DFT results

Boltzmann equation in r2SCAN+rVV10 predicts that K4BeAs2 (potassium beryllium arsenide) in No. 166 has an isotropically averaged lattice contribution to the thermal conductivity at 300 K (vdW-corrected r2SCAN) of 1.38 W/(m K).